We ran binary-encounter-Bethe (BEB) theory on G0W0 levels//ωB97X-D3(BJ) on gaseous Sr(O2CH) (name: (formato)strontium) (remark: not checked against measurements) and found that its electron-impact ionization rate coefficient (Maxwellian electrons, kT = 2 eV) is 3.6e-15 m³/s, its electron-impact ionization rate coefficient (Maxwellian electrons, kT = 3 eV) is 1.2e-14 m³/s, its electron-impact ionization rate coefficient (Maxwellian electrons, kT = 5 eV) is 3.7e-14 m³/s and its electron-impact ionization rate coefficient (Maxwellian electrons, kT = 10 eV) is 1.1e-13 m³/s.

When gaseous GaClBr2 (name: dibromochlorogallium) is calculated with binary-encounter-Bethe (BEB) theory on G0W0 levels//ωB97X-D3(BJ) (remark: not checked against measurements), the electron-impact ionization rate coefficient (Maxwellian electrons, kT = 2 eV) is 3.2e-16 m³/s, the electron-impact ionization rate coefficient (Maxwellian electrons, kT = 3 eV) is 3e-15 m³/s, the electron-impact ionization rate coefficient (Maxwellian electrons, kT = 5 eV) is 2.1e-14 m³/s and the electron-impact ionization rate coefficient (Maxwellian electrons, kT = 10 eV) is 1.1e-13 m³/s.

When gaseous Cu(MeCp)2 (name: bis(methylcyclopentadienyl)copper) is calculated with binary-encounter-Bethe (BEB) theory on G0W0 levels//ωB97X-D3(BJ) (remark: not checked against measurements), the electron-impact ionization rate coefficient (Maxwellian electrons, kT = 2 eV) is 1.6e-15 m³/s, the electron-impact ionization rate coefficient (Maxwellian electrons, kT = 3 eV) is 9.7e-15 m³/s, the electron-impact ionization rate coefficient (Maxwellian electrons, kT = 5 eV) is 5.1e-14 m³/s and the electron-impact ionization rate coefficient (Maxwellian electrons, kT = 10 eV) is 2.4e-13 m³/s.

We ran binary-encounter-Bethe (BEB) theory on G0W0 levels//ωB97X-D3(BJ) on gaseous BMeF (name: fluoro(methyl)boron) (remark: not checked against measurements) and found that its electron-impact ionization rate coefficient (Maxwellian electrons, kT = 2 eV) is 1.7e-16 m³/s, its electron-impact ionization rate coefficient (Maxwellian electrons, kT = 3 eV) is 1.1e-15 m³/s, its electron-impact ionization rate coefficient (Maxwellian electrons, kT = 5 eV) is 6.9e-15 m³/s and its electron-impact ionization rate coefficient (Maxwellian electrons, kT = 10 eV) is 3.7e-14 m³/s.

We ran binary-encounter-Bethe (BEB) theory on G0W0 levels//ωB97X-D3(BJ) on gaseous Al(NEt2) (name: (diethylamido)aluminium) (remark: not checked against measurements) and found that its electron-impact ionization rate coefficient (Maxwellian electrons, kT = 2 eV) is 1.1e-15 m³/s, its electron-impact ionization rate coefficient (Maxwellian electrons, kT = 3 eV) is 6.3e-15 m³/s, its electron-impact ionization rate coefficient (Maxwellian electrons, kT = 5 eV) is 3.2e-14 m³/s and its electron-impact ionization rate coefficient (Maxwellian electrons, kT = 10 eV) is 1.4e-13 m³/s.